PET-MAD-S 1.6 (machine-learned potential) gives Li2AgHF2 [P-3m1] a shear modulus (Hill average) of 20.31 GPa, a Young's modulus (Hill average) of 54.48 GPa, an elastic constant C11 of 102.7 GPa, an elastic constant C12 of 32.54 GPa, an elastic constant C13 of 25.34 GPa and an elastic constant C33 of 146.5 GPa.
PBE predicts that cubic rubidium cadmium trichloride has a shear modulus (Hill average) of 13.27 GPa, a Young's modulus (Hill average) of 34.80 GPa, an elastic constant C11 of 54.56 GPa, an elastic constant C12 of 18.81 GPa and an elastic constant C44 of 10.85 GPa.